Within HSE06 on r2SCAN geometries, Mo_i in amorphous Y2O3 (charge +3, Fermi level at mid-gap, mean over cells' lowest sites) (remark: not checked against measurements; a learned potential made the glass; the glass settled further in some cells) is found to have a solution energy relative to a free Mo atom of -5.24 eV.

Co_i in amorphous ZrO2 (charge +3, Fermi level at mid-gap, mean over cells' lowest sites) was studied in DD-PBE0 on r2SCAN geometries (remark: not checked against measurements; a learned potential made the glass), where its solution energy relative to a free Co atom equals -3.67 eV.

One Ar atom in Ta3N5 glass (at one cell's lowest site, centred 2.61 Å from the nearest atom of the undisturbed glass, closest contact Ar to N 2.70 Å) was studied in r2SCAN on r2SCAN+rVV10 geometries (remark: not checked against measurements; a learned potential made the glass; bonds of the glass change), where its binding energy of the dissolved species in the host (free gas as zero, negative if bound) equals 1.53 eV.

B trapped at a vacancy of Ir in IrO2 (space group P42/mnm) (B next to 3 O, including the vacancy's formation, B taken from α-rhombohedral B, removed Ir referred to the pure element) was studied in r2SCAN (remark: not checked against measurements), where its energy of solution ΔE_sol (ZPE not included) equals -1.46 eV.